cubic ReO3 in Pm-3m, Ta substituting for Re, 11.1% Ta by r2SCAN meta-GGA => lattice parameter a 3.779 Å, average bond length at the dopant site (6 nearest neighbors) 1.950 Å, relative change in volume per atom 1.104 %
wurtzite ZnS in P63mc, N substituting for S, 1 in 18 by GGA-PBE => lattice parameter a 3.812 Å, length of lattice vector c 6.260 Å, average bond length at the dopant site (4 nearest neighbors) 1.983 Å, relative change in volume per atom -2.919 %
In3GaAs2Sb2 in P3m1 by GGA-PBEsol => lattice parameter a 4.378 Å, length of lattice vector c 14.45 Å
ScVSi2S2 in P4mm, Al substituting for Si, 1 in 8 by GGA-PBEsol => lattice parameter a 3.433 Å, length of lattice vector c 7.668 Å, average bond length at the dopant site (8 nearest neighbors) 2.630 Å, relative change in volume per atom 1.096 %
IrPtNi2Si4 in Pm, Pd substituting for Ni (site 2 of 2), under -1% of biaxial strain in the (100) plane (on the ordered crystal's own axes), 12.5% Pd by GGA-PBE => lattice parameter a 5.432 Å, lattice parameter b 3.459 Å, length of lattice vector c 5.816 Å, average bond length at the dopant site (10 nearest neighbors) 2.644 Å, relative change in volume per atom 0.897 %
γ-InSe in R3m by PBE+D3(BJ) => lattice parameter a 4.038 Å, length of lattice vector c 24.91 Å, density 5.488 g/cm^3, average nearest-neighbour interatomic distance 2.662 Å, average spacing between neighboring layers 8.305 Å; vs measured: a = 4, c = 24.946 Å (γ-3R, single crystal), density 5.59 g/cm³ (rhombohedral)
trigonal Mo1 Se3 Te1 W1 in P3m1, point defect As_Te (next to 3 Mo), 1-in-6 replacement by PBE+D3(BJ) => lattice parameter a 3.315 Å, length of lattice vector c 25.83 Å, average bond length at the dopant site (3 nearest neighbors) 2.577 Å, relative change in volume per atom -1.274 %
rhombohedral Al4 As3 P1 in R3m, point defect Ga_Al (site 1 of 4), +3% biaxial strain in the (0001) plane (cubic {111}), 1 in 16 substituted by GGA-PBEsol => lattice parameter a 4.097 Å, length of lattice vector c 38.38 Å, average bond length at the dopant site (4 nearest neighbors) 2.464 Å, relative change in volume per atom -0.018 %
monoclinic Al4 As3 Ga1 Sb2 in Cm, point defect Be_Al (site 4 of 4), 1-in-12 replacement by GGA-PBE => lattice parameter a 7.171 Å, lattice parameter b 4.142 Å, length of lattice vector c 17.35 Å, average bond length at the dopant site (4 nearest neighbors) 2.396 Å, relative change in volume per atom -2.126 %
tetragonal Al4 Cu1 Ru1 in P4/mmm, point defect Zn_Al, 6.25% Zn doping by r2SCAN meta-GGA => lattice parameter a 4.276 Å, length of lattice vector c 5.395 Å, average bond length at the dopant site (10 nearest neighbors) 2.755 Å, relative change in volume per atom -0.035 %
cubic C1 Sn1 in Fm-3m by GGA-PBEsol => lattice parameter a 4.734 Å, density 8.182 g/cm^3, average nearest-neighbour interatomic distance 2.367 Å, shortest nearest-neighbor distance 2.367 Å
monoclinic F4 V1 in P2_1/c by r²SCAN+D3(BJ) => lattice parameter a 5.208 Å, lattice parameter b 4.941 Å, length of lattice vector c 5.332 Å, density 3.486 g/cm^3, average nearest-neighbour interatomic distance 1.813 Å, conventional unit cell angle β 118.2 deg; vs measured: density 3.15 g/cm³ (293 K, pyknometry)
trigonal Al1 Cu3 In2 O6 in P-3m1 by GGA-PBEsol => lattice parameter a 3.150 Å, length of lattice vector c 17.34 Å
Ti2CN in C2/m by GGA-PBEsol => lattice parameter a 9.959 Å, lattice parameter b 3.004 Å, length of lattice vector c 5.204 Å, conventional unit cell angle β 100.1 deg
rhombohedral C5 Si4 Sn1 in R3m by GGA-PBEsol => lattice parameter a 3.173 Å, length of lattice vector c 39.21 Å
monoclinic C1 N4 Nb3 Zr2 in Cm by GGA-PBEsol => lattice parameter a 10.49 Å, lattice parameter b 3.157 Å, length of lattice vector c 7.762 Å